Computed values

[vdW-DF-cx] HfSiC2 (space group Cmc21), neutral O interstitial defect, +1.5% biaxial epitaxial strain on (10-10) (ordered-phase indexing), 32-atom simulation cell, elemental phases as reference (remark: doubtful: it includes the strain energy of another functional's geometry): formation energy = -2.14 eV
[PBE+D3(BJ)] ordered WS0.5Se1.5 (space group P3m1), neutral S-on-W antisite (next to 6 Se), 24-atom simulation cell, with respect to the elemental phases: formation energy = 4.55 eV
[LDA] ZrO2 (space group Pbcn), neutral Zr interstitial, Zr-rich case, periodic cell with 24 atoms (remark: doubtful: it includes the strain energy of another functional's geometry): formation energy = 1.90 eV
[LDA] AlN, neutral H interstitial defect, N-rich case, periodic cell with 48 atoms (remark: doubtful: it includes the strain energy of another functional's geometry): formation energy = 3.22 eV
[GGA-PBEsol] K3Ta2NbO9 (space group P4/mmm), neutral F interstitial defect, 30-atom simulation cell, with respect to the elemental phases: formation energy = 0.81 eV
[PBE+D3(BJ)] HfZrS3Se (space group P3m1), neutral O interstitial defect, 24-atom simulation cell, with respect to the elemental phases: formation energy = -1.29 eV
[LDA] HfWN2 (space group P3), neutral Hf vacancy (6-fold site), 36-atom cell, from the pure elements (remark: doubtful: it includes the strain energy of another functional's geometry): formation energy = 5.50 eV
[r²SCAN] Cd3MgS2Se2 (space group Cmm2), neutral Cd vacancy (site 2 of 2), 32-atom cell, from the pure elements: formation energy = 4.31 eV
[GGA-PBE] In3P2As (space group P3m1), neutral As monovacancy, 24-atom simulation cell, with respect to the elemental phases (remark: doubtful: it includes the strain energy of another functional's geometry): formation energy = 1.96 eV
[SevenNet-l3i5 (machine-learned potential)] KYOS (space group Pmm2), neutral O monovacancy, 32-atom simulation cell, with respect to the elemental phases: formation energy = 5.70 eV
[GGA-PBEsol] W3MoSi8 (space group P2/m), neutral Si vacancy (site 1 of 4), 24-atom cell, from the pure elements: formation energy = 3.05 eV
[MACE-MPA-0 (machine-learned potential)] δ-MoN (space group P63mc), neutral Mo vacancy (site 2 of 2), 32-atom cell, N-rich: formation energy = 0.20 eV
[PBE+D3(BJ)] ordered CdSe0.5Te0.5 (space group P-4m2), neutral Te interstitial, 32-atom simulation cell, with respect to the elemental phases (remark: doubtful: it includes the strain energy of another functional's geometry): formation energy = 1.74 eV
[GGA-PBEsol] Cu2Mn2AsSb (space group P4mm), neutral As monovacancy, 24-atom simulation cell, with respect to the elemental phases: formation energy = 1.03 eV
[vdW-DF-C09] Ag3CuI4 (space group P-43m), neutral Cu monovacancy, 32-atom simulation cell, with respect to the elemental phases (remark: doubtful: it includes the strain energy of another functional's geometry): formation energy = -0.15 eV
[GGA-PBEsol] ordered Si0.5Ge0.25Sn0.25 (space group R3m), neutral Si interstitial, 28-atom simulation cell, with respect to the elemental phases (remark: doubtful: it includes the strain energy of another functional's geometry): formation energy = 2.32 eV
[MACE-MPA-0 (machine-learned potential)] Cu2InAlO4 (space group R-3m), neutral Cu vacancy, 32-atom cell, from the pure elements: formation energy = 0.84 eV
[WC] Au, neutral lattice vacancy, 27-atom simulation cell, with respect to the elemental phases (remark: doubtful: it includes the strain energy of another functional's geometry): formation energy = 1.40 eV [experiment: Au (Fm-3m): vacancy formation energy 0.96 eV (monovacancy, divacancy and detrapping effects included, positron annihilation)]
[PBE+D4] In2GaPAs2 (space group P3m1), neutral As-on-P antisite, 24-atom simulation cell, with respect to the elemental phases (remark: doubtful: it includes the strain energy of another functional's geometry): formation energy = -0.03 eV
[PET-OMat-S (machine-learned potential)] ordered Sn0.25Si0.25Ge0.5 (space group R3m), neutral Sn monovacancy (site 1 of 2), 32-atom simulation cell, with respect to the elemental phases: formation energy = 1.71 eV
[GGA-PBE] Au4Al5Zn3 (space group P-42m), neutral Au-on-Zn antisite (next to 2 Al, 4 Au and 4 Zn), 24-atom simulation cell, with respect to the elemental phases: formation energy = 0.26 eV
[PET-OMAD-S (machine-learned potential)] GeBiSbSe4 (space group R3m), neutral Se monovacancy (next to 3 Sb), 28-atom simulation cell, with respect to the elemental phases (remark: doubtful: it includes the strain energy of another functional's geometry): formation energy = 1.52 eV
[GGA-PBEsol] ScInN2 (space group P3m1), neutral In vacancy, under -2% of biaxial strain in the (0001) plane, 36-atom cell, from the pure elements: formation energy = 6.73 eV
[LDA] ferroelectric orthorhombic HfO2, neutral O monovacancy (3-fold site), Hf-rich case, periodic cell with 24 atoms (remark: doubtful: it includes the strain energy of another functional's geometry): formation energy = 1.27 eV